r2SCAN+rVV10 predicts that a (111) superlattice of perovskite SrZrO3 and BaZrO3 (2 and 2 cation planes in turn, stress-free) (remark: not checked against measurements) has an energy of formation from the perovskites, 0.5 SrZrO3 + 0.5 BaZrO3 of 56.0 meV per formula unit.